DFT results

Eliashberg theory (on r2SCAN's linear response, with PBEsol's spin-orbit correction) gives LaAu2Zn3 (P6/mmm) a clean-limit coherence length (r2SCAN, with any SOC correction) of 64 nm, a λ⟨ω²⟩ (r2SCAN, with any SOC correction) of 87 meV² and an ω_log (r2SCAN, with any SOC correction) of 7.9 meV.
Eliashberg theory (on r2SCAN's linear response, with PBEsol's spin-orbit correction) gives HfTaC2 (R-3m) a clean-limit coherence length (r2SCAN, with any SOC correction) of 178 nm, a λ⟨ω²⟩ (r2SCAN, with any SOC correction) of 1235 meV² and an ω_log of 27.8 meV.